First-principles data

| Crystal | System | Method | Remark | Shortest bond length O-Hf [Å] | Longest bond length O-Hf [Å] | Bond length O-Si (to the adsorbate) [Å] |
|---|---|---|---|---|---|---|
| HfO<sub>2</sub>(-111) (monoclinic, clean surface) | surface O atom (bonded to 2 Hf, and to Si of the adsorbate; 0.1 Å above the adsorbate-free surface's top heavy atom) beside reacted SiMeCl3 (split into CH3Cl2Si (on Hf and O) and Cl (on Hf)), adsorbed at a surface density of 0.76 × 10¹⁴ per cm² | r2SCAN+rVV10 | other products may be lower | 2.18 | 2.26 | 1.61 |